Calculated properties

When Sn$_{6}$As$_{4}$OS (space group Cm, no. 8) is calculated with r²SCAN, the theoretical E$_{g}$ is 0.00 eV.

When Y$_{4}$In$_{2}$Se$_{7}$ (space group P2$_{1}$/m, no. 11) is calculated with r2SCAN+rVV10, the calculated density is 5.17 g/cc, the decomposition energy ΔE$_{d}$ (compound minus competing phases) is 78 meV/atom and the cohesive energy is 4.90 eV per atom.

When Cu21W11Se4S40 (space group C2) is calculated with r²SCAN (remark: the magnetic order is undecided), the highest magnetic moment on any atom is 0.06 Bohr magnetons, the saturation magnetization is 0.01 T and the absolute spin polarisation at the Fermi level is 35 %.

We ran r²SCAN on FeRuIrGe (space group P4/nmm, no. 129) and found that its bulk modulus K is 241 GPa.

When Ti$_{11}$IrO$_{24}$ (space group Pmmm, no. 47) is calculated with r2SCAN+U, the volume is 10.5 Å³ per atom.

When Ba$_{5}$Sc$_{2}$NbO$_{9}$Br$_{2}$ (space group P4mm, no. 99) is calculated with r2SCAN+rVV10, the calculated density is 5.74 g/cc, the decomposition energy ΔE$_{d}$ (compound minus competing phases) is 50 meV/atom, the cohesive energy is 6.11 eV per atom and the D(E$_{F}$) is 0.08 per eV per atom.

When the (021) surface of alpha-PbO2-type GeO2 (space group Pbcn) is calculated with band alignment in G0W0 (on r2SCAN's bands) (remark: about 0.6 eV less on a face of like energy), the G0W0 ionization potential is 10.20 eV and the G0W0 electron affinity of the most stable surface is 5.48 eV.

When CoNi$_{2}$Zn (space group Fm-3m, no. 225) is calculated with r²SCAN, the enthalpy of formation is -0.05 eV per atom.

When Al5Si18C20PN4 (space group Pm) is calculated with HSE, the theoretical E$_{g}$ is 2.67 eV.

When the (0 0 1) surface of Li$_{3}$Pr$_{2}$(BO$_{3}$)$_{3}$ (space group P2$_{1}$/c, no. 14) is calculated with r²SCAN, the E$_{surf}$ is 1.05 J/m².

When SrCa3Cu4N4 (space group P-4m2) (gap: HSE06, wavelength: 589, thickness: 500) is calculated with r2SCAN with independent particles and HSE06's gap, at long wavelengths, the independent-particle refractive index in the long-wavelength limit is 2.84 and the Δn(ω→0) in the IPA is 0.391.

We ran r²SCAN on alpha-BaZn$_{2}$As$_{2}$ (space group Pnma, no. 62) and found that its magnetic moment per atom is 0.00 Bohr magnetons per atom.